a-Al$_{0.62}$Y$_{0.15}$Zr$_{0.13}$La$_{0.1}$O$_{1.56}$
functional: r²SCAN with HSE06's shift
remark: a learned potential made the glass
theoretical Tauc gap: 5.889 eV
refractive index at 633 nm: 1.820

a-Hf$_{0.67}$Al$_{0.23}$La$_{0.05}$Si$_{0.05}$O$_{1.86}$
functional: r²SCAN with HSE06's shift
remark: a learned potential made the glass
theoretical Tauc gap: 5.598 eV
refractive index at 633 nm: 1.969

a-La$_{0.6}$Al$_{0.21}$Zr$_{0.1}$Ta$_{0.09}$O$_{1.64}$
functional: r²SCAN with HSE06's shift
remark: a learned potential made the glass
theoretical Tauc gap: 5.259 eV
refractive index at 633 nm: 2.011

a-Sn$_{0.15}$Ge$_{0.07}$As$_{0.24}$Te$_{0.54}$
functional: r²SCAN with HSE06's shift
remark: a learned potential made the glass; this method failed a lab check: Tauc gap, between like materials
theoretical Tauc gap: 0.470 eV

amorphous Hf51Sc30Sr19 oxide
functional: r²SCAN with HSE06's shift
remark: a learned potential made the glass
theoretical Tauc gap: 5.422 eV
refractive index at 633 nm: 2.012

a-Si$_{0.94}$Y$_{0.06}$O$_{1.97}$
functional: r²SCAN with HSE06's shift
remark: a learned potential made the glass
theoretical Tauc gap: 6.844 eV
refractive index at 633 nm: 1.500

amorphous silicon magnesium oxynitride (Mg/(Si+Mg) = 0.17, N/(N+O) = 0.67)
functional: r²SCAN with HSE06's shift
remark: a learned potential made the glass
theoretical Tauc gap: 4.650 eV
refractive index at 633 nm: 1.886

a-Ti$_{0.86}$Ta$_{0.14}$O$_{2.07}$
functional: r²SCAN with HSE06's shift
remark: a learned potential made the glass
theoretical Tauc gap: 4.071 eV
refractive index at 633 nm: 2.389

a-Ge$_{0.15}$Se$_{0.85}$
functional: r²SCAN with HSE06's shift
remark: a learned potential made the glass; this method failed a lab check: Tauc gap, between like materials
theoretical Tauc gap: 1.543 eV

amorphous Ta59Ba23Si18 oxide
functional: r²SCAN with HSE06's shift
remark: a learned potential made the glass
theoretical Tauc gap: 4.956 eV
refractive index at 633 nm: 1.926

a-Si$_{0.52}$Y$_{0.29}$K$_{0.13}$Ca$_{0.06}$O$_{1.6}$
functional: r²SCAN with HSE06's shift
remark: a learned potential made the glass
theoretical Tauc gap: 6.611 eV
refractive index at 633 nm: 1.647

amorphous Nb47Ti34Te19 oxide
functional: r²SCAN with HSE06's shift
remark: a learned potential made the glass
theoretical Tauc gap: 3.941 eV
refractive index at 633 nm: 2.250